{"compound": "γ-TiAl", "space_group": "P4/mmm", "method": "r2SCAN", "bulk resistivity × MFP, c direction [10⁻¹⁶ Ω m²]": 10.73}
{"compound": "Be", "space_group": "P6_3/mmc", "method": "PBE", "bulk resistivity × MFP, c direction [10⁻¹⁶ Ω m²]": 25.83}
{"compound": "C15 HfZn2", "space_group": "Fd-3m", "system": "ε_biax = +0.8% in the (001) plane", "method": "PBEsol", "bulk resistivity × MFP, c direction [10⁻¹⁶ Ω m²]": 10.94, "strain energy E_s [meV per atom]": 1.404, "average in-plane stress (σ_xx + σ_yy)/2 (tensile > 0) [GPa]": 1.747}
{"compound": "Ta2VN3", "space_group": "P-6", "method": "PBEsol", "bulk resistivity × MFP, c direction [10⁻¹⁶ Ω m²]": 33.73, "ν_VRH": 0.255, "longitudinal wave speed c_L in a polycrystal [km/s]": 6.737, "transverse elastic wave velocity in the polycrystal [km/s]": 3.864, "Θ_D (elastic) [K]": 583.7}
{"compound": "rock-salt TiC", "space_group": "Fm-3m", "system": "+0.8% biaxial strain in the (001) plane", "method": "optB88-vdW", "bulk resistivity × MFP, c direction [10⁻¹⁶ Ω m²]": 24.93}
{"compound": "GeSbZr", "space_group": "P4/nmm", "method": "PBEsol", "bulk resistivity × MFP, c direction [10⁻¹⁶ Ω m²]": 63.01}
{"compound": "D022 Al3Nb", "method": "PBEsol", "bulk resistivity × MFP, c direction [10⁻¹⁶ Ω m²]": 61.07}
{"compound": "Ga3Ni2", "space_group": "P-3m1", "method": "r2SCAN", "bulk resistivity × MFP, c direction [10⁻¹⁶ Ω m²]": 18.41}
{"compound": "CN2Ti3", "space_group": "I4/mmm", "method": "r2SCAN", "bulk resistivity × MFP, c direction [10⁻¹⁶ Ω m²]": 12.86}
{"compound": "AgAl4", "space_group": "I4/m", "method": "PBEsol", "bulk resistivity × MFP, c direction [10⁻¹⁶ Ω m²]": 5.972}
{"compound": "GaTi2", "space_group": "P6_3/mmc", "system": "ε_biax = -4.5% in the (0001) plane", "method": "PBEsol", "bulk resistivity × MFP, c direction [10⁻¹⁶ Ω m²]": 9.358, "strain energy E_s [meV per atom]": 67.86, "average in-plane stress (σ_xx + σ_yy)/2 (tensile > 0) [GPa]": -17.12}
{"compound": "LaRuSi3", "space_group": "I4mm", "method": "PBEsol", "bulk resistivity × MFP, c direction [10⁻¹⁶ Ω m²]": 12.21}